r2SCAN+rVV10 run on short-circuited Ru(0001)/ZrO2(111)/Ru(0001) capacitor with a polar Pca2_1 film, 6 cation planes thick, hcp Ru strained to fit the film, abrupt single-domain model, polarization counted from cubic fluorite, with 1 O removed for each outermost cation at its top interface, polarized toward the top interface, at the interface that the polarization points away from (remark: not checked against measurements) finished: interlayer spacing between the last cation layer of the film and the first electrode layer = 2.86 Å, out-of-plane buckling of the electrode's atomic layer adjacent to the film = 0.15 Å, net charge of the nearer electrode half by Bader partitioning, normalised to interface area = 1.13 e/nm², Bader atomic charge averaged over the film's outermost O atoms = -1.25 e, Δz_max of the film's O beyond its outermost cations = 0.95 Å